DFT results

Crystal	Symmetry	System	Functional	Result
BaSrSn2F12	#166	-	HSE06+BSE	binding energy of the first direct exciton 2.053 eV; spectral position of the lowest-energy bright exciton 6.017 eV; strong optical absorption onset E_onset at 10 μm⁻¹ 5.837 eV; power reflection coefficient at 589 nm 4.882 %; real refractive index (589 nm) 1.567
TaNbSnO6	#8	-	HSE06+BSE	binding energy of the first direct exciton 0.629 eV; spectral position of the lowest-energy bright exciton 3.079 eV; refractive index at 589 nm including excitonic effects 2.388
Ca3MgO12	#5	-	HSE06+BSE	binding energy of the first direct exciton 2.683 eV
platinum diselenide	#166	isolated sheet, 1 monolayer	HSE06+BSE	binding energy of the first direct exciton 0.494 eV; spectral position of the lowest-energy bright exciton 1.679 eV
Cs2LiAgCl4	P4mm	-	HSE06+BSE	binding energy of the first direct exciton 1.256 eV; spectral position of the lowest-energy bright exciton 3.532 eV; strong optical absorption onset E_onset at 10 μm⁻¹ 3.418 eV; power reflection coefficient at 589 nm 8.120 %; real refractive index (589 nm) 1.797
MgZrO3	Pnma	-	HSE06+BSE	binding energy of the first direct exciton 0.614 eV; spectral position of the lowest-energy bright exciton 5.090 eV; refractive index at 589 nm including excitonic effects 2.075
ordered PtS0.5Se1.5	#11	isolated sheet, 1 monolayer	HSE06+BSE	binding energy of the first direct exciton 0.520 eV; spectral position of the lowest-energy bright exciton 1.732 eV
PbClI	P3m1	sheet, 1 layer	HSE06+BSE	binding energy of the first direct exciton 1.047 eV; spectral position of the lowest-energy bright exciton 2.884 eV